Calculated properties

Compound, Symmetry, Functional, Remark, Net magnetic moment [μB/atom]
GaIrLi2, "F-43m, cubic", r2SCAN, -, 0.00
β-beryllium nitride, -, r2SCAN, -, 0.00
Y2Ni2Pb, P4/mbm, r2SCAN, -, 0.00
FeMgF6, "P2_1/c, monoclinic", r2SCAN+U, the magnetic order is undecided, 0.00